DFT results

Formula, Space group, Method, "Calculated smallest direct band-gap energy E_g,dir [eV]", Calculated band gap in the presence of spin-orbit coupling [eV]
BeMoN2, #186, hybrid DFT (HSE06), 1.91, 1.67
LiAlTe2, Pna21, hybrid DFT (HSE06), 3.28, 2.84